CuTaO3 (R-3) by r²SCAN -> effective mass of electrons 2.04 m_0
Mn2LiNaCs2Te4 (#21) by r2SCAN+rVV10 (remark: not the ground state; doubtful) -> effective mass of electrons 1.13 m_0